Task: estimate the rev-vdW-DF2 result for GeGa$_{2}$Te$_{4}$ in R$\bar{3}$m, rhombohedral.
Answer: E$_{form}$ -0.1 eV/atom